Computed values

* dissociation of adsorbed Ru(CH₂CHCHCH) into Ru* and CH₂CHCHCH* on Ru(101̄5): harmonic transition-state theory on rev-vdW-DF2 (remark: this method missed its lab check on barriers) log₁₀ of the forward rate constant k_f (s⁻¹) at 200 °C 8.1, log₁₀ of the forward rate constant k_f (s⁻¹) at 300 °C 8.9, log₁₀ of the forward rate constant k_f (s⁻¹) at 400 °C 9.5, log₁₀(k_−1/s⁻¹), reverse step, per site with θ = 1 for each reacting adsorbate, T = 300 °C 11.6